Simulation summary

Q: What does HSE06 give for Ag2(SH)Cl (space group P4mm)?
A: The computed band gap is 2.29 eV.

Task: estimate the HSE06 result for CaTa2O6 (space group C2/m).
Answer: computed band gap 5.87 eV
Experiment gives CaTa2O6 (phase not stated) a band gap of 4.0 eV.

Q: What does r²SCAN+rVV10 give for Hg3Te2S (space group Imm2)?
A: The computed band gap is 0.00 eV.

Q: What does HSE06 give for MgH4S2Cl2 (space group C2/m)?
A: The computed band gap is 4.85 eV.